DFT results

Cl + Nb system (two neutral atoms in free space), putative electronic ground state | scalar-relativistic r2SCAN | energy of the next electron configuration found above the lowest at 0.8 Å separation: 0.86 eV | energy of the next electron configuration found above the lowest at 0.9 Å separation: 0.38 eV | energy of the next electron configuration found above the lowest at 1 Å separation: 0.46 eV | energy of the next electron configuration found above the lowest at 1.1 Å separation: 0.01 eV | energy of the next electron configuration found above the lowest at 1.2 Å separation: 0.05 eV | energy of the next electron configuration found above the lowest at 1.3 Å separation: 0.40 eV
Br + Ag system (two neutral atoms in free space), putative electronic ground state | scalar-relativistic r2SCAN | energy of the next electron configuration found above the lowest at 0.35 Å separation: 0.76 eV | energy of the next electron configuration found above the lowest at 0.4 Å separation: 0.80 eV | energy of the next electron configuration found above the lowest at 0.45 Å separation: 0.44 eV | energy of the next electron configuration found above the lowest at 0.5 Å separation: 0.71 eV | energy of the next electron configuration found above the lowest at 0.7 Å separation: 0.58 eV
V + Zn system (two neutral atoms in free space), putative electronic ground state | scalar-relativistic r2SCAN | energy of the next electron configuration found above the lowest at 0.3 Å separation: 0.87 eV | energy of the next electron configuration found above the lowest at 0.45 Å separation: 0.59 eV | energy of the next electron configuration found above the lowest at 0.5 Å separation: 0.27 eV | energy of the next electron configuration found above the lowest at 0.6 Å separation: 0.20 eV | energy of the next electron configuration found above the lowest at 0.8 Å separation: 0.43 eV | energy of the next electron configuration found above the lowest at 0.9 Å separation: 0.43 eV
H + Cs system (two neutral atoms in free space), putative electronic ground state | scalar-relativistic r2SCAN | energy of the next electron configuration found above the lowest at 0.8 Å separation: 0.04 eV | energy of the next electron configuration found above the lowest at 0.9 Å separation: 0.02 eV | energy of the next electron configuration found above the lowest at 1.2 Å separation: 0.28 eV | energy of the next electron configuration found above the lowest at 1.3 Å separation: 0.69 eV
S + Ru system (two neutral atoms in free space), putative electronic ground state | scalar-relativistic r2SCAN | energy of the next electron configuration found above the lowest at 0.6 Å separation: 0.49 eV | energy of the next electron configuration found above the lowest at 0.7 Å separation: 0.21 eV | energy of the next electron configuration found above the lowest at 0.8 Å separation: 0.10 eV | energy of the next electron configuration found above the lowest at 1 Å separation: 0.99 eV | energy of the next electron configuration found above the lowest at 1.1 Å separation: 0.19 eV | energy of the next electron configuration found above the lowest at 1.2 Å separation: 0.22 eV
an isolated pair of neutral Co and Ru atoms, lowest electronic state found | scalar-relativistic r2SCAN | energy of the next electron configuration found above the lowest at 1.8 Å separation: 0.55 eV | energy of the next electron configuration found above the lowest at 2 Å separation: 0.24 eV
an isolated pair of neutral K and Bi atoms, lowest electronic state found | scalar-relativistic r2SCAN | energy of the next electron configuration found above the lowest at 2.2 Å separation: 0.15 eV | energy of the next electron configuration found above the lowest at 2.4 Å separation: 0.49 eV | energy of the next electron configuration found above the lowest at 2.6 Å separation: 0.23 eV | energy of the next electron configuration found above the lowest at 2.8 Å separation: 0.05 eV | energy of the next electron configuration found above the lowest at 3 Å separation: 0.24 eV
Ar + Ru system (two neutral atoms in free space), putative electronic ground state | scalar-relativistic r2SCAN | energy of the next electron configuration found above the lowest at 1.8 Å separation: 0.09 eV | energy of the next electron configuration found above the lowest at 2 Å separation: 0.07 eV | energy of the next electron configuration found above the lowest at 2.2 Å separation: 0.11 eV | energy of the next electron configuration found above the lowest at 2.4 Å separation: 0.13 eV | energy of the next electron configuration found above the lowest at 2.6 Å separation: 0.11 eV | energy of the next electron configuration found above the lowest at 2.8 Å separation: 0.09 eV
Pd + Ir system (two neutral atoms in free space), putative electronic ground state | scalar-relativistic r2SCAN | energy of the next electron configuration found above the lowest at 0.45 Å separation: 0.35 eV | energy of the next electron configuration found above the lowest at 0.5 Å separation: 0.55 eV | energy of the next electron configuration found above the lowest at 0.6 Å separation: 0.42 eV | energy of the next electron configuration found above the lowest at 0.7 Å separation: 0.21 eV | energy of the next electron configuration found above the lowest at 0.8 Å separation: 0.61 eV | energy of the next electron configuration found above the lowest at 1.1 Å separation: 0.68 eV
Sc + Pd system (two neutral atoms in free space), putative electronic ground state | scalar-relativistic r2SCAN | energy of the next electron configuration found above the lowest at 1.2 Å separation: 0.38 eV | energy of the next electron configuration found above the lowest at 1.3 Å separation: 0.10 eV | energy of the next electron configuration found above the lowest at 1.4 Å separation: 0.15 eV | energy of the next electron configuration found above the lowest at 1.5 Å separation: 0.37 eV | energy of the next electron configuration found above the lowest at 1.6 Å separation: 0.55 eV | energy of the next electron configuration found above the lowest at 1.8 Å separation: 0.34 eV
Fe + Rh system (two neutral atoms in free space), putative electronic ground state | scalar-relativistic r2SCAN | energy of the next electron configuration found above the lowest at 1.1 Å separation: 0.09 eV | energy of the next electron configuration found above the lowest at 1.2 Å separation: 0.27 eV | energy of the next electron configuration found above the lowest at 1.3 Å separation: 0.23 eV | energy of the next electron configuration found above the lowest at 1.4 Å separation: 0.17 eV | energy of the next electron configuration found above the lowest at 1.5 Å separation: 0.52 eV | energy of the next electron configuration found above the lowest at 1.6 Å separation: 0.12 eV
Be + Kr system (two neutral atoms in free space), putative electronic ground state | scalar-relativistic r2SCAN | energy of the next electron configuration found above the lowest at 0.1 Å separation: 0.54 eV | energy of the next electron configuration found above the lowest at 0.125 Å separation: 0.70 eV | energy of the next electron configuration found above the lowest at 0.15 Å separation: 0.61 eV | energy of the next electron configuration found above the lowest at 0.2 Å separation: 0.24 eV | energy of the next electron configuration found above the lowest at 0.25 Å separation: 0.02 eV | energy of the next electron configuration found above the lowest at 0.3 Å separation: 0.04 eV